Calculated properties

[r2SCAN meta-GGA] spinel VMg2O4, substitutional Pb impurity at the vanadium site (Pb_V), site fraction 1/4: D(E) averaged from about 0.4 eV below to about 0.4 eV above E_F = 0.226 states/eV per atom, spin polarisation near the Fermi level = 49.00 %, total magnetization of the cell = 2.171 μ_B, maximum spin magnetic moment on a single atom = 0.858 μ_B
[HSE06+D3(BJ)] Sn2ReMoS8 (P-6m2): D(E) averaged from about 0.4 eV below to about 0.4 eV above E_F = 0.166 states/eV per atom
[HISS] ZrTi2NiSi4 (Pm) (remark: doubtful: the average over energy may be far from the value at the Fermi level itself, and can even change the other way): D(E) averaged from about 0.4 eV below to about 0.4 eV above E_F = 0.357 states/eV per atom
[HSE06 hybrid DFT] BiCu4Mg (F-43m), substitutional Pt impurity at the Cu site (PtCu), site fraction 1/16: D(E) averaged from about 0.4 eV below to about 0.4 eV above E_F = 0.294 states/eV per atom
[r2SCAN+rVV10] Ru2CoPtAl4 (Cmmm), neutral Ru-on-Pt antisite, 32-atom cell: D(E) averaged from about 0.4 eV below to about 0.4 eV above E_F = 0.442 states/eV per atom, spin polarisation near the Fermi level = -6.13 %, total magnetization of the cell = 1.662 μ_B, maximum spin magnetic moment on a single atom = 0.978 μ_B
[TASK] Ca8BiSb5 (I-4), In substituting for Sb (site 1 of 2), 1 in 10: D(E) averaged from about 0.4 eV below to about 0.4 eV above E_F = 0.163 states/eV per atom
[r2SCAN meta-GGA] SnSi3C2Ge2 (P3m1), neutral C vacancy (site 1 of 4), 48-atom cell: D(E) averaged from about 0.4 eV below to about 0.4 eV above E_F = 0.172 states/eV per atom
[TM] Pd14TiMg (P4/mmm), neutral Pd vacancy (VPd) (site 1 of 5), simulation box of 32 atoms: D(E) averaged from about 0.4 eV below to about 0.4 eV above E_F = 1.078 states/eV per atom